Computed values

We ran r2SCAN meta-GGA on Na6Hg3F14 [P3] and found that its avg. Bader charge (Na) is 0.91 e, its avg. Bader charge (Hg) is 1.42 e and its avg. Bader charge (F) is -0.69 e.

We ran r2SCAN meta-GGA on LaAg4In [F-43m] and found that its avg. Bader charge (La) is 1.51 e, its avg. Bader charge (Ag) is -0.33 e and its avg. Bader charge (In) is -0.21 e.